DFT results

- Ni2Ge3 (P-3m1): SevenNet-l3i5 (machine-learned potential) formation energy from the elements -0.13 eV/atom
- ZnSiCS (R3m), (11-20) surface, 6.6 Å film: PBE+D3(BJ) (remark: doubtful: it includes the strain energy of another functional's geometry) surface energy per unit area 1.16 J/m^2
- YScInN3 (I4mm), O substituting for N (next to 4 In, 1 Sc and 1 Y), 3.7% O: PBEsol calculated largest energy gap near the Fermi level 0.613 eV, calculated gap between the highest occupied and lowest unoccupied levels 0.000 eV
- CsKO (F-43m), (110) surface, 7.0 Å film: HSE06@PBE calculated direct band gap 2.395 eV
- In8S6SeTe (Cm, monoclinic), neutral In vacancy (site 3 of 6), 32-atom cell, from the pure elements: PET-OMAD-S (machine-learned potential) (remark: doubtful: it relaxed to a cell whose proportions differ from the given one's by over 8%) E_form 2.76 eV
- Ge3Si2Sn (010) surface (Imm2, orthorhombic), 18.0 Å film, hydrogen-capped: HSE06@PBE electron affinity 3.37 eV
- Cu2Ge2Y (100) surface (I4/mmm, tetragonal), 4.0 Å film: PBE workfunction 4.17 eV
- galena (lead sulphide) (Fm-3m, cubic): HSE06 calculated direct band gap 0.774 eV [experiment: smallest direct gap 0.41 eV (rocksalt, 300 K)]
- C3GeSi3Sn (Pm, monoclinic): r²SCAN cell parameter a 5.920 Å, unit-cell edge length b 3.369 Å, c-axis length 11.24 Å, theoretical density 4.615 g/cm^3, mean nearest-neighbour distance 1.982 Å, conventional unit-cell parameter β 90.03 deg
- Al2As3Ga (11-20) surface (P3m1, trigonal), 6.0 Å film: PBEsol ionization energy 5.27 eV
- Cr3S4-type tricobalt tetraselenide (001) surface, 10.7 Å film: PBE mean nearest-neighbour distance 2.312 Å, height difference between the highest and lowest nuclei in the film 10.04 Å, shortest interatomic distance 2.239 Å
- Bi2Sb2Se5Te, two-dimensional crystal: HSE06 electron affinity 4.89 eV
- MgPbO2 (P4mm), sheet, 1 layer: r2SCAN+rVV10 (remark: doubtful) electron affinity 1.90 eV
- vacancy-ordered double perovskite Cs2SnCl6 (Fm-3m), (111) surface, 6.2 Å film: revTPSS (remark: doubtful: it includes the strain energy of another functional's geometry) surface energy per unit area 0.04 J/m^2
- MoS6W2 (Cm, monoclinic), two-dimensional crystal, 2 layers: HSE06@PBE calculated direct band gap 2.295 eV
- pyrite-type CdS2: SCAN calculated largest energy gap near the Fermi level 1.582 eV, calculated gap between the highest occupied and lowest unoccupied levels 1.582 eV